Crystal & System & Functional & Remark & Binding energy to the surface (negative if bound) [eV] \\
\hline
pyrrole adsorbed on TiN(111), with a full layer of O in the places of the next N, and H on one O in three & molecularly adsorbed at 1.08 per nm² & vdW-DF2 & not checked against measurements; an idealized termination & -0.56 \\